Simulation summary

Q: What does Ziman's formula (on r2SCAN's electron-phonon coupling, with PBEsol's spin-orbit correction) give for B12 Hf2 Sc3 Ta1 (P6/mmm) (spin-orbit: if heavy)?
A: The phonon-limited TCR at 300 K (r2SCAN, including any SOC correction) is 0.534 % per K.

Q: What does Ziman's formula (on r2SCAN's electron-phonon coupling, with PBEsol's spin-orbit correction) give for Pt7 Se8 (P-3m1) (spin-orbit: if heavy)?
A: The phonon-limited TCR at 300 K (r2SCAN, including any SOC correction) is 0.354 % per K.

Task: estimate the Ziman's formula (on r2SCAN's electron-phonon coupling, with PBEsol's spin-orbit correction) result for C1 N1 Ta2 (P63/mmc) (spin-orbit: if heavy).
Answer: phonon-limited TCR at 300 K (r2SCAN, including any SOC correction) 0.416 % per K

Q: What does Ziman's formula (on r2SCAN's electron-phonon coupling, with PBEsol's spin-orbit correction) give for ordered NiSb0.5As0.5 (Pmmn) (spin-orbit: if heavy)?
A: The phonon-limited TCR at 300 K (r2SCAN, including any SOC correction) is 0.353 % per K.

Task: estimate the Ziman's formula (on r2SCAN's electron-phonon coupling, with PBEsol's spin-orbit correction) result for Mo2 P3 Te2 W2 (R3m) (spin-orbit: if heavy).
Answer: phonon-limited TCR at 300 K (r2SCAN, including any SOC correction) 0.392 % per K

Q: What does Ziman's formula (on r2SCAN's electron-phonon coupling, with PBEsol's spin-orbit correction) give for Al5 Hf1 Si1 Ti1 (Pmm2) (spin-orbit: if heavy)?
A: The phonon-limited TCR at 300 K (r2SCAN, including any SOC correction) is 0.409 % per K.

Q: What does Ziman's formula (on r2SCAN's electron-phonon coupling, with PBEsol's spin-orbit correction) give for Ca1 Ir1 Si1 (P4/nmm) (spin-orbit: if heavy)?
A: The phonon-limited TCR at 300 K (r2SCAN, including any SOC correction) is 0.382 % per K.

Q: What does Ziman's formula (on r2SCAN's electron-phonon coupling, with PBEsol's spin-orbit correction) give for Sc2SbSe (R-3m) (spin-orbit: if heavy)?
A: The phonon-limited TCR at 300 K (r2SCAN, including any SOC correction) is 0.364 % per K.